DFT results

At the r²SCAN level, a neutral vacancy on the iridium sublattice in Ir2Ca2GeSi (space group P4mm) (24-atom simulation cell) shows a mean outward relaxation of the nearest neighbours around the defect of -0.144 Å and a maximum host-atom displacement of 0.194 Å.
At the r²SCAN level, a neutral Hf-on-Sc antisite in ScHfMo4 (space group F-43m) (24-atom cell) shows a mean outward relaxation of the nearest neighbours around the defect of -0.004 Å and a maximum host-atom displacement of 0.005 Å.
According to r2SCAN+D3(BJ), a neutral vacancy on the tin sublattice (site 1 of 2) in Sn4TiSe10 (space group P-3m1) (45-atom simulation cell) (remark: doubtful: the cell's symmetry or starting geometry may have kept it from a lower structure) has a mean outward relaxation of the nearest neighbours around the defect of -0.045 Å and a maximum host-atom displacement of 0.862 Å.
At the r²SCAN level, a neutral vacancy on the scandium sublattice (12-fold site) in Sc2Y2O (space group P4/mmm) (30-atom simulation cell) shows a mean outward relaxation of the nearest neighbours around the defect of -0.008 Å and a maximum host-atom displacement of 0.046 Å.